* reaction WO2Cl2(g) + 5/3 Si3H8(g) → WSi2(s) + SiCl2(g) + 2 SiO(g) + 20/3 H2(g): RPBE//rev-vdW-DF2 (remark: this method missed its lab check, putting depositions too far uphill) ΔE_rxn (electronic) 2.36 eV, Gibbs free energy of reaction at 200 °C and 1 bar partial pressure of each gas -1.73 eV, Gibbs free energy of reaction at 300 °C and 1 bar partial pressure of each gas -2.50 eV, Gibbs free energy of reaction at 400 °C and 1 bar partial pressure of each gas -3.27 eV
* reaction Ir(EtCp)(chd)(g) + 9/4 CH3OH(g) → Ir(s) + 13/2 C2H4(g) + 9/4 CO(g), chd: 1,3-cyclohexadiene: optB88-vdW//rev-vdW-DF2 (remark: this method missed its lab check, putting depositions too far uphill) ΔE_rxn (electronic) 4.19 eV, Gibbs free energy of reaction at 200 °C and 1 bar partial pressure of each gas -0.79 eV, Gibbs free energy of reaction at 300 °C and 1 bar partial pressure of each gas -1.70 eV, Gibbs free energy of reaction at 400 °C and 1 bar partial pressure of each gas -2.61 eV
* reaction 2 Ni(tmeda)Cl2(g) + 4 SiHCl3(g) → Ni2Si(s) + 2 tmeda(g) + 3 SiCl4(g) + 4 HCl(g), tmeda: tetramethylethylenediamine: r2SCAN+rVV10//rev-vdW-DF2 (remark: this method missed its lab check, putting depositions too far uphill) ΔE_rxn (electronic) 1.21 eV, Gibbs free energy of reaction at 200 °C and 1 bar partial pressure of each gas -1.08 eV, Gibbs free energy of reaction at 300 °C and 1 bar partial pressure of each gas -1.49 eV, Gibbs free energy of reaction at 400 °C and 1 bar partial pressure of each gas -1.91 eV
* the reaction Sc(Me-amd)3(g) + 3/2 [AlH(CH3)2]2(g) → Al3Sc(s) + 3 CH3CHNCH3(g) + 3/2 C2H4(g) + 3 HCN(g) + 3 H2(g) + 3 CH4(g), Me-amd: N,N'-dimethylacetamidinate: optB88-vdW//rev-vdW-DF2 (remark: this method missed its lab check, putting depositions too far uphill) ΔE_rxn (electronic) 9.08 eV, Gibbs free energy of reaction at 200 °C and 1 bar partial pressure of each gas 1.44 eV, Gibbs free energy of reaction at 300 °C and 1 bar partial pressure of each gas 0.02 eV, Gibbs free energy of reaction at 400 °C and 1 bar partial pressure of each gas -1.38 eV
* reaction Ni(CH2CHCH2)Cp(g) + 2 SiH3CH3(g) → NiSi2(s) + 5 C2H2(g) + 6 H2(g): optB88-vdW//rev-vdW-DF2 (remark: this method missed its lab check, putting depositions too far uphill) ΔE_rxn (electronic) 10.75 eV, Gibbs free energy of reaction at 200 °C and 1 bar partial pressure of each gas 4.62 eV, Gibbs free energy of reaction at 300 °C and 1 bar partial pressure of each gas 3.56 eV, Gibbs free energy of reaction at 400 °C and 1 bar partial pressure of each gas 2.47 eV
* reaction Rh(CH2CHCH2)3(g) + Al(CH3)3(g) + 7/3 H2(g) → RhAl(s) + 29/9 CH3CHCH2(g) + 7/3 CH4(g): RPBE//rev-vdW-DF2 (remark: this method missed its lab check, putting depositions too far uphill) ΔE_rxn (electronic) -5.94 eV, Gibbs free energy of reaction at 200 °C and 1 bar partial pressure of each gas -6.54 eV, Gibbs free energy of reaction at 300 °C and 1 bar partial pressure of each gas -6.74 eV, Gibbs free energy of reaction at 400 °C and 1 bar partial pressure of each gas -6.92 eV
* reaction 11/3 TiSi2(s) + Ti(N(CH3)2)4(g) → 22/3 SiC(s) + 2/3 TiC(s) + 4 TiN(s) + 12 H2(g): RPBE//rev-vdW-DF2 (remark: this method missed its lab check, putting depositions too far uphill) ΔE_rxn (electronic) -4.33 eV, Gibbs free energy of reaction at 200 °C and 1 bar partial pressure of each gas -12.15 eV, Gibbs free energy of reaction at 300 °C and 1 bar partial pressure of each gas -13.23 eV, Gibbs free energy of reaction at 400 °C and 1 bar partial pressure of each gas -14.34 eV
* the reaction Co(iPr-dad)2(g) + 2 SiH3CH3(g) → CoSi2(s) + 8/3 CH3CCH(g) + 2 CH3CN(g) + 2 C2H4(g) + 2 HCN(g) + 26/3 H2(g), iPr-dad: 1,4-diisopropyl-1,4-diazabutadiene: optB88-vdW//rev-vdW-DF2 (remark: this method missed its lab check, putting depositions too far uphill) ΔE_rxn (electronic) 12.56 eV, Gibbs free energy of reaction at 200 °C and 1 bar partial pressure of each gas 0.70 eV, Gibbs free energy of reaction at 300 °C and 1 bar partial pressure of each gas -1.36 eV, Gibbs free energy of reaction at 400 °C and 1 bar partial pressure of each gas -3.44 eV
* reaction Rh(acac)3(g) + 3/2 H2(g) → Rh(s) + 3 CH3CCH(g) + 3 CH2CO(g) + 3 H2O(g), acac: acetylacetonate: r2SCAN+rVV10//rev-vdW-DF2 (remark: this method missed its lab check, putting depositions too far uphill) ΔE_rxn (electronic) 10.16 eV, Gibbs free energy of reaction at 200 °C and 1 bar partial pressure of each gas 4.06 eV, Gibbs free energy of reaction at 300 °C and 1 bar partial pressure of each gas 2.89 eV, Gibbs free energy of reaction at 400 °C and 1 bar partial pressure of each gas 1.73 eV
* reaction 5/16 Mo3Si(s) + SiHCl3(g) → 3/16 Mo5Si3(s) + 3/4 SiCl4(g) + 1/2 H2(g): r2SCAN+rVV10//rev-vdW-DF2 (remark: not checked against measurements) ΔE_rxn (electronic) -0.19 eV, Gibbs free energy of reaction at 200 °C and 1 bar partial pressure of each gas -0.27 eV, Gibbs free energy of reaction at 300 °C and 1 bar partial pressure of each gas -0.28 eV, Gibbs free energy of reaction at 400 °C and 1 bar partial pressure of each gas -0.29 eV
* reaction 2 MoOF4(g) + 3/4 Si2H6(g) → Mo(s) + MoO2F2(g) + 3/2 SiF4(g) + 9/4 H2(g): optB88-vdW//rev-vdW-DF2 (remark: this method missed its lab check, putting depositions too far uphill) ΔE_rxn (electronic) -5.62 eV, Gibbs free energy of reaction at 200 °C and 1 bar partial pressure of each gas -6.62 eV, Gibbs free energy of reaction at 300 °C and 1 bar partial pressure of each gas -6.81 eV, Gibbs free energy of reaction at 400 °C and 1 bar partial pressure of each gas -7.01 eV
* the reaction 4 RuAl(s) + RuH2(PF3)4(g) → 4 AlF3(s) + Ru2P(s) + 3 RuP(s) + H2(g): optB88-vdW//rev-vdW-DF2 (remark: this method missed its lab check, putting depositions too far uphill) ΔE_rxn (electronic) -19.85 eV, Gibbs free energy of reaction at 200 °C and 1 bar partial pressure of each gas -18.88 eV, Gibbs free energy of reaction at 300 °C and 1 bar partial pressure of each gas -18.68 eV, Gibbs free energy of reaction at 400 °C and 1 bar partial pressure of each gas -18.47 eV
* reaction Ni(PF3)4(g) + 3/2 AlH(CH3)2(g) → NiAl(s) + 1/2 Al(CH3)3(g) + 4 PF3(g) + 3/2 CH4(g): RPBE//rev-vdW-DF2 (remark: this method missed its lab check, putting depositions too far uphill) ΔE_rxn (electronic) -1.49 eV, Gibbs free energy of reaction at 200 °C and 1 bar partial pressure of each gas -3.83 eV, Gibbs free energy of reaction at 300 °C and 1 bar partial pressure of each gas -4.29 eV, Gibbs free energy of reaction at 400 °C and 1 bar partial pressure of each gas -4.74 eV
* reaction Co(iPr-dad)2(g) → Co(s) + 10/3 CH3CHCH2(g) + 4 HCN(g) + 2 CH4(g), iPr-dad: 1,4-diisopropyl-1,4-diazabutadiene: r2SCAN+rVV10//rev-vdW-DF2 (remark: this method missed its lab check, putting depositions too far uphill) ΔE_rxn (electronic) 7.05 eV, Gibbs free energy of reaction at 200 °C and 1 bar partial pressure of each gas -0.40 eV, Gibbs free energy of reaction at 300 °C and 1 bar partial pressure of each gas -1.79 eV, Gibbs free energy of reaction at 400 °C and 1 bar partial pressure of each gas -3.17 eV
* the reaction Ru(acac)3(g) + 15/2 H2(g) → Ru(s) + 6 CO(g) + 9 CH4(g), acac: acetylacetonate: r2SCAN+rVV10//rev-vdW-DF2 (remark: this method missed its lab check, putting depositions too far uphill) ΔE_rxn (electronic) -0.49 eV, Gibbs free energy of reaction at 200 °C and 1 bar partial pressure of each gas -5.52 eV, Gibbs free energy of reaction at 300 °C and 1 bar partial pressure of each gas -6.64 eV, Gibbs free energy of reaction at 400 °C and 1 bar partial pressure of each gas -7.72 eV
* reaction Co(EtCp)2(g) + Al(CH3)3(g) → CoAl(s) + 31/14 cyclo[C(CHCH3)CHCHCHCH](g) + 23/14 H2(g) + 3/2 CH4(g): r2SCAN+rVV10//rev-vdW-DF2 (remark: this method missed its lab check, putting depositions too far uphill) ΔE_rxn (electronic) 1.13 eV, Gibbs free energy of reaction at 200 °C and 1 bar partial pressure of each gas -1.11 eV, Gibbs free energy of reaction at 300 °C and 1 bar partial pressure of each gas -1.50 eV, Gibbs free energy of reaction at 400 °C and 1 bar partial pressure of each gas -1.89 eV
* the reaction Ti(C6H6)2(g) + 3 Al(CH3)3(g) + 9/2 H2(g) → Al3Ti(s) + 2 C6H6(g) + 9 CH4(g): optB88-vdW//rev-vdW-DF2 (remark: this method missed its lab check, putting depositions too far uphill) ΔE_rxn (electronic) -7.04 eV, Gibbs free energy of reaction at 200 °C and 1 bar partial pressure of each gas -6.87 eV, Gibbs free energy of reaction at 300 °C and 1 bar partial pressure of each gas -6.99 eV, Gibbs free energy of reaction at 400 °C and 1 bar partial pressure of each gas -7.08 eV
* reaction Pt(MeCp)(CH3)3(g) + SiH4(g) → PtSi(s) + cyclo[C(CH2)CHCHCHCH](g) + 3/2 C2H4(g) + 4 H2(g): optB88-vdW//rev-vdW-DF2 (remark: this method missed its lab check, putting depositions too far uphill) ΔE_rxn (electronic) 0.14 eV, Gibbs free energy of reaction at 200 °C and 1 bar partial pressure of each gas -3.01 eV, Gibbs free energy of reaction at 300 °C and 1 bar partial pressure of each gas -3.56 eV, Gibbs free energy of reaction at 400 °C and 1 bar partial pressure of each gas -4.11 eV
* reaction 5 Nb(CH3)3Cl2(g) + 3/2 Si2Cl6(g) + 17 H2(g) → Nb5Si3(s) + 15 CH4(g) + 19 HCl(g): rev-vdW-DF2 (remark: this method missed its lab check, putting depositions too far uphill) ΔE_rxn (electronic) -5.18 eV, Gibbs free energy of reaction at 200 °C and 1 bar partial pressure of each gas -9.79 eV, Gibbs free energy of reaction at 300 °C and 1 bar partial pressure of each gas -10.99 eV, Gibbs free energy of reaction at 400 °C and 1 bar partial pressure of each gas -12.12 eV
* the reaction 4 IrAl(s) + Ir(acac)3(g) → 2 Al2O3(s) + 5 Ir(s) + 39/4 C(s) + 21/4 CH4(g), acac: acetylacetonate: r2SCAN+rVV10//rev-vdW-DF2 (remark: this method missed its lab check, putting depositions too far uphill) ΔE_rxn (electronic) -18.66 eV, Gibbs free energy of reaction at 200 °C and 1 bar partial pressure of each gas -20.79 eV, Gibbs free energy of reaction at 300 °C and 1 bar partial pressure of each gas -21.14 eV, Gibbs free energy of reaction at 400 °C and 1 bar partial pressure of each gas -21.48 eV
* the reaction Ta(N(CH3)2)5(g) + 3 Al(CH3CH(CH2)CH3)3(g) → Al3Ta(s) + 9/2 CH3CH(CH3)CH3(g) + 9/2 CH3C(CH2)CH3(g) + 5 CH3NCH2(g) + 5/2 H2(g): RPBE//rev-vdW-DF2 (remark: this method missed its lab check, putting depositions too far uphill) ΔE_rxn (electronic) 2.16 eV, Gibbs free energy of reaction at 200 °C and 1 bar partial pressure of each gas -7.93 eV, Gibbs free energy of reaction at 300 °C and 1 bar partial pressure of each gas -9.80 eV, Gibbs free energy of reaction at 400 °C and 1 bar partial pressure of each gas -11.65 eV
* reaction 2/3 Ru3(CO)12(g) + 3/2 Si2H6(g) → Ru2Si3(s) + 8 CO(g) + 9/2 H2(g): r2SCAN+rVV10//rev-vdW-DF2 (remark: this method missed its lab check, putting depositions too far uphill) ΔE_rxn (electronic) 3.01 eV, Gibbs free energy of reaction at 200 °C and 1 bar partial pressure of each gas -4.05 eV, Gibbs free energy of reaction at 300 °C and 1 bar partial pressure of each gas -5.38 eV, Gibbs free energy of reaction at 400 °C and 1 bar partial pressure of each gas -6.70 eV
* reaction Ir(MeCp)(cod)(g) → Ir(s) + 37/4 C(s) + 19/4 CH4(g), cod: 1,5-cyclooctadiene: optB88-vdW//rev-vdW-DF2 (remark: this method missed its lab check, putting depositions too far uphill) ΔE_rxn (electronic) -5.87 eV, Gibbs free energy of reaction at 200 °C and 1 bar partial pressure of each gas -8.53 eV, Gibbs free energy of reaction at 300 °C and 1 bar partial pressure of each gas -9.03 eV, Gibbs free energy of reaction at 400 °C and 1 bar partial pressure of each gas -9.50 eV
* reaction Ni(tmeda)Cl2(g) + 2 SiH2Cl2(g) → NiSi(s) + tmeda(g) + SiCl2(g) + 4 HCl(g), tmeda: tetramethylethylenediamine: optB88-vdW//rev-vdW-DF2 (remark: this method missed its lab check, putting depositions too far uphill) ΔE_rxn (electronic) 2.84 eV, Gibbs free energy of reaction at 200 °C and 1 bar partial pressure of each gas 0.53 eV, Gibbs free energy of reaction at 300 °C and 1 bar partial pressure of each gas 0.09 eV, Gibbs free energy of reaction at 400 °C and 1 bar partial pressure of each gas -0.34 eV
* reaction 74/7 Ni2Si(s) + Ni(tmeda)Cl2(g) → 5/7 Ni31Si12(s) + 1/2 Si3N4(s) + 2 C(s) + 1/2 SiCl4(g) + 4 CH4(g), tmeda: tetramethylethylenediamine: rev-vdW-DF2 (remark: this method missed its lab check, putting depositions too far uphill) ΔE_rxn (electronic) -4.79 eV, Gibbs free energy of reaction at 200 °C and 1 bar partial pressure of each gas -7.53 eV, Gibbs free energy of reaction at 300 °C and 1 bar partial pressure of each gas -8.01 eV, Gibbs free energy of reaction at 400 °C and 1 bar partial pressure of each gas -8.48 eV
* reaction Nb(CH3)3Cl2(g) + 6 SiH2I2(g) → NbSi2(s) + 3 SiI4(g) + SiCl2(g) + 9/2 H2(g) + 3 CH4(g): r2SCAN+rVV10//rev-vdW-DF2 (remark: this method missed its lab check, putting depositions too far uphill) ΔE_rxn (electronic) -2.93 eV, Gibbs free energy of reaction at 200 °C and 1 bar partial pressure of each gas -4.64 eV, Gibbs free energy of reaction at 300 °C and 1 bar partial pressure of each gas -4.99 eV, Gibbs free energy of reaction at 400 °C and 1 bar partial pressure of each gas -5.35 eV
* reaction CoH(PF3)4(g) + SiCl4(g) + 3/2 H2(g) → CoSi(s) + 4 PF3(g) + 4 HCl(g): RPBE//rev-vdW-DF2 (remark: this method missed its lab check, putting depositions too far uphill) ΔE_rxn (electronic) 3.08 eV, Gibbs free energy of reaction at 200 °C and 1 bar partial pressure of each gas -0.61 eV, Gibbs free energy of reaction at 300 °C and 1 bar partial pressure of each gas -1.32 eV, Gibbs free energy of reaction at 400 °C and 1 bar partial pressure of each gas -2.02 eV
* the reaction Ta(N(CH3)2)5(g) + 49/2 SiH2Cl2(g) → TaSi2(s) + 4 SiHCl3(g) + 37/2 SiCl2(g) + 10 H2(g) + 10 CH4(g) + 5 NH3(g): r2SCAN+rVV10//rev-vdW-DF2 (remark: this method missed its lab check, putting depositions too far uphill) ΔE_rxn (electronic) 20.75 eV, Gibbs free energy of reaction at 200 °C and 1 bar partial pressure of each gas 5.74 eV, Gibbs free energy of reaction at 300 °C and 1 bar partial pressure of each gas 2.65 eV, Gibbs free energy of reaction at 400 °C and 1 bar partial pressure of each gas -0.42 eV
* reaction MoO2Br2(g) + 10 SiH3Cl(g) → MoSi2(s) + SiBr2(g) + 5 SiCl2(g) + 2 SiO(g) + 15 H2(g): optB88-vdW//rev-vdW-DF2 (remark: this method missed its lab check, putting depositions too far uphill) ΔE_rxn (electronic) 8.39 eV, Gibbs free energy of reaction at 200 °C and 1 bar partial pressure of each gas 0.62 eV, Gibbs free energy of reaction at 300 °C and 1 bar partial pressure of each gas -0.82 eV, Gibbs free energy of reaction at 400 °C and 1 bar partial pressure of each gas -2.28 eV
* reaction 14/3 Rh(s) + B2H6(g) → 2/3 Rh7B3(s) + 3 H2(g): rev-vdW-DF2 (remark: not checked against measurements) ΔE_rxn (electronic) -1.69 eV, Gibbs free energy of reaction at 200 °C and 1 bar partial pressure of each gas -3.19 eV, Gibbs free energy of reaction at 300 °C and 1 bar partial pressure of each gas -3.42 eV, Gibbs free energy of reaction at 400 °C and 1 bar partial pressure of each gas -3.66 eV
* reaction 13/2 CoSi(s) + Co(CO)3(NO)(g) → 15/4 Co2Si(s) + 1/4 Si3N4(s) + 2 SiO2(s) + 3 C(s): RPBE//rev-vdW-DF2 (remark: this method missed its lab check, putting depositions too far uphill) ΔE_rxn (electronic) -9.12 eV, Gibbs free energy of reaction at 200 °C and 1 bar partial pressure of each gas -7.40 eV, Gibbs free energy of reaction at 300 °C and 1 bar partial pressure of each gas -7.07 eV, Gibbs free energy of reaction at 400 °C and 1 bar partial pressure of each gas -6.73 eV
* reaction 2 Co(EtCp)2(g) + 9 Al(CH3)3(g) + 47/2 H2(g) → Co2Al9(s) + 14 C2H4(g) + 27 CH4(g): RPBE//rev-vdW-DF2 (remark: this method missed its lab check, putting depositions too far uphill) ΔE_rxn (electronic) -21.52 eV, Gibbs free energy of reaction at 200 °C and 1 bar partial pressure of each gas -21.45 eV, Gibbs free energy of reaction at 300 °C and 1 bar partial pressure of each gas -22.11 eV, Gibbs free energy of reaction at 400 °C and 1 bar partial pressure of each gas -22.64 eV